Computed values

1. CuYS₂ (No. 14): r2SCAN electronic dielectric permittivity εel (r2SCAN meta-GGA) 8.47